Calculations on orthorhombic iron(II) chromite [Cmcm] with r²SCAN+U yield a formation enthalpy of -2.05 eV atom⁻¹. In the lab, FeCr2O4 (Fd-3m) shows a formation enthalpy of -341.9 kcal/mol (298 K).
Calculations on rhombohedral CoTe3 [R-3] with r²SCAN yield a modulus of elasticity in shear of 31 GPa and a Young modulus of 79 GPa.
Calculations on triclinic Hf3O8Ti [P-1] with r²SCAN yield a modulus of elasticity in shear of 88 GPa and a Young modulus of 228 GPa.
With RPBE, we obtain for a (111) slab of orthorhombic AuBi [Cmcm] a H adsorption energy (RPBE) of 0.37 eV.
With r²SCAN+rVV10, we obtain for a (311) slab of cubic boron arsenide (remark: may be polar) a γ_surf of 2.14 J/m2.
With r²SCAN, we obtain for Ir4Ge3B [Pm] a formation enthalpy of -0.20 eV atom⁻¹.
Calculations on MnGeO4 [P42/m] with HSE06 yield a computed bandgap of 3.39 eV.
With r²SCAN, we obtain for cubic CuS8Sc5 [F-43m] a net spin moment of 0.00 μB per atom.